Task: estimate the WC result for Ta4NbN5 (P-6m2) (remark: doubtful: it includes the strain energy of another functional's geometry).
Answer: energy of formation -1.4 eV per atom

Q: What does DFT (r2SCAN) give for Pb2TiHfO6 (Pmm2) (remark: doubtful: it includes the strain energy of another functional's geometry)?
A: The energy of formation is -2.7 eV per atom.

Q: What does DFT (PBE) give for ZrTiI8 (P2) (remark: doubtful: it includes the strain energy of another functional's geometry)?
A: The energy of formation is -1.0 eV per atom.

Task: estimate the MS2 result for HfZr2TiN4 (Cccm) (remark: doubtful: it includes the strain energy of another functional's geometry).
Answer: energy of formation -1.8 eV per atom

Q: What does MACE-MPA-0 (machine-learned potential) give for Er3AlN (Pm-3m)?
A: The energy of formation is -1.0 eV per atom.

Task: estimate the DFT (PBE) result for MnMoP2 (P-3m1) (remark: doubtful: it includes the strain energy of another functional's geometry).
Answer: energy of formation -0.5 eV per atom

Task: estimate the DFT (PBEsol) result for zincblende SnGe.
Answer: energy of formation 0.0 eV per atom

Q: What does BLYP give for MnIrGa2 (P4/mmm) (remark: doubtful: it includes the strain energy of another functional's geometry)?
A: The energy of formation is 0.0 eV per atom.